Calculated properties

According to RPBE//PBE0-D3(BJ), the gas-phase reaction W((CH3)3CN)2(N(CH3)2)2 → W((CH3)3CN)2(CH3NCH2) + HN(CH3)2 (remark: not checked against measurements; a species has a lower, rearranged form) has a reaction enthalpy at 298 K of 210.6 kJ/mol.